## Zr₂Ta₂Pt (I4/mmm)
r²SCAN results
density of states within about 0.2 eV of the Fermi level: 0.892 states/eV per atom
Drude plasma energy (mean over directions): 4.871 eV
Drude plasma energy (in the basal plane): 5.238 eV
Drude plasma energy (along c): 4.037 eV
resistivity times mean free path, ρλ (mean over directions): 9.552 10⁻¹⁶ Ω m²
resistivity times mean free path, ρλ (in the basal plane): 8.295 10⁻¹⁶ Ω m²

## SrSb (P63/mmc), on the lattice of CaSb
TM results
remark: doubtful
density of states within about 0.2 eV of the Fermi level: 0.375 states/eV per atom
mean Fermi velocity: 5.618 10⁵ m/s

## ZnAsS (Pmn2₁)
HSE03+SOC results
density of states within about 0.2 eV of the Fermi level: 0.282 states/eV per atom

## CdZnSi2SbP3 (P1), at 8 GPa
revPBE0+SOC results
calculated smallest direct gap: 2.083 eV

## Ta3In (P4/mmm)
rev-vdW-DF2 results
elastic Debye temperature: 286.1 K

## BaSrMg₄As₄ (C2/m)
WC results
remark: doubtful
electron effective mass: 0.33 electron masses

## As4SeS3Cl4 (Cm)
optB88-vdW results
hole mass (harmonic mean over directions): 1.905 m_e

## Ta2ZnAl (Amm2), +2% biaxial strain in the (001) plane
HSE06 results
density of states within about 0.2 eV of the Fermi level: 0.339 states/eV per atom
mean Fermi velocity: 4.791 10⁵ m/s
energy relative to the unstrained cell: 13.59 meV/atom
mean in-plane stress, positive in tension: 6.486 GPa

## LiHfPdGa (F-43m)
SOGGA results
lowest optical phonon at the zone centre (negative if imaginary): 163.5 cm⁻¹
mean electronic relative permittivity: 19.15
long-wavelength refractive index (mean over directions): 4.376
birefringence (extraordinary less ordinary index): 0.000

## Au4Al3 (I4/mmm), +3.6% shear strain between [110] and [001]
PBEsol results
calculated band gap: 0.00 eV

## IrRu₃ (P6₃/mmc)
r²SCAN results
transverse speed of sound in a polycrystal: 3.708 km/s
elastic Debye temperature: 512.3 K

## Y₂Ir₂Zn (Immm)
PET-MAD-S 1.6 (machine-learned potential) results
lowest optical phonon at the zone centre (negative if imaginary): 92.37 cm⁻¹

## V₃Cr (P4/mmm)
SevenNet-l3i5 (machine-learned potential) results
remark: without LO-TO splitting
highest zone-center phonon: 262 cm⁻¹

## Ag₃CuCl₄ (I-42m)
HSE06 results
calculated band gap: 2.18 eV

## WMo₃Se₈ (P-6m2)
PET-OMAD-S+D3(BJ) (machine-learned potential) results
volume: 18.7 Å³ per atom

## Ca₃N₂ (P-3m1)
DSH results
calculated smallest direct gap: 3.291 eV
lab value: Ca3N2 (α, anti-bixbyite, Ia-3): band gap 1.55 eV